Sc2Pt10SiGe in I4/mmm, no. 139 | PET-OMat-S (machine-learned potential) | ΔHf -0.9 eV/atom
Zr3NiCu2Al3 in P-62m, no. 189 | BEEF-vdW (remark: doubtful: it includes the strain energy of another functional's geometry) | ΔHf -0.5 eV/atom
Sc4AlInSi4 in P4/m | SCAN+rVV10 | ΔHf -0.7 eV/atom
Sc3Pd7 in C2/m, no. 12 | r²SCAN+SOC (remark: doubtful: it includes the strain energy of another functional's geometry) | ΔHf -0.9 eV/atom
LaAuGa6 in P4/mmm, no. 123 | PBEsol | ΔHf -0.5 eV/atom
Sc4RhPd2Ag in R-3m | HSE06 (remark: doubtful: it includes the strain energy of another functional's geometry) | ΔHf -0.9 eV/atom
stannite Cu2HgSnSe4 in I-42m, no. 121 | SOGGA | ΔHf -0.2 eV/atom
Mo2Ru4CuAl in R-3m, no. 166 | SevenNet-l3i5 (machine-learned potential) | ΔHf -0.2 eV/atom